DFT results

Q: What does AM05 give for Pt4CoCuAl6 (space group I4/mmm) (remark: doubtful: it includes the strain energy of another functional's geometry)?
A: The formation energy referenced to the P4/mmm phases of Pt2CoAl3 and Pt2CuAl3 is 5.120 meV atom⁻¹.